{"compound": "clean W(100) surface", "system": "one impact of a neutral 8 eV He atom, 0° off-normal, 0 K slab, initial line of flight 0.55 Å from W in the top layer and 1.49 Å from W at z = 1.5 Å, depth z positive into the slab from the outermost host atom", "method": "r2SCAN molecular dynamics", "remark": "one trajectory, not a mean", "projectile depth d(t = 20.4 fs) [Å]": -1.57, "projectile depth d(t = 24 fs) [Å]": -1.99, "projectile depth d(t = 27.4 fs) [Å]": -2.43, "projectile depth d(t = 30.9 fs) [Å]": -2.87, "projectile depth d(t = 34.3 fs) [Å]": -3.31}
{"compound": "clean (100) surface of silicon with buckled dimers in a p(2×2) arrangement", "system": "one impact of a neutral 25 eV Ar atom, incident along the normal, on a line that passes 1.31 Å from Si 0.7 Å below the top and 0.90 Å from Si 1.4 Å below the top, slab at 0 K, depths below the host's highest atom, negative above it", "method": "r2SCAN molecular dynamics", "remark": "one trajectory, not a mean", "projectile depth d(t = 1.2 fs) [Å]": -2.82, "projectile depth d(t = 7.1 fs) [Å]": -2.17, "projectile depth d(t = 13 fs) [Å]": -1.52, "projectile depth d(t = 19.1 fs) [Å]": -0.87, "projectile depth d(t = 25.9 fs) [Å]": -0.24, "projectile depth d(t = 27.5 fs) [Å]": -0.11}